Simulation summary

r²SCAN+rVV10 predicts that the etch step (*O)3SiF + CF2(g) → (*O)2SiF-CF2-*O (CF2 inserting into the Si-O back bond) on hydroxylated α-cristobalite SiO2(101) (4.9 OH/nm², single silanols) (periodic slab with a lateral area of 1.63 nm²) (remark: charges from the smooth valence density) has a q_Bader(reacting Si) at the TS of 3.24 e, a q_Bader(reacting O) at the TS of -1.43 e and a q_Bader(reacting C) at the TS of 1.18 e.